At the HSE06 level, Ti3SiO8 (P21/c) shows a total magnetic moment per atom of 0.0 μB per atom. According to r2SCAN, YNbF6 (P42/mcm) (remark: the magnetic order is undecided) has a total magnetic moment per atom of 0.0 μB per atom. According to r2SCAN, CuW2O6 (P1, No. 1) has a total magnetic moment per atom of 0.0 μB per atom. At the r2SCAN level, Cu2HfO3 (C2/m, No. 12) shows a total magnetic moment per atom of 0.0 μB per atom.